## tetragonal Ta2W3Si10 in I4/mmm, (110) surface
r²SCAN+rVV10 results
workfunction: 4.3 eV

## SrThAs2 in Fd-3m, temperature: 300, grain: 50
r²SCAN+rVV10 results
lattice thermal conductivity along [001] at 300 K obtained by solving the BTE with r2SCAN force constants: 6.65 W/mK
lattice thermal conductivity relative to bulk for a grain size of 50 nm at 300 K (dispersion-corrected r2SCAN): 42 %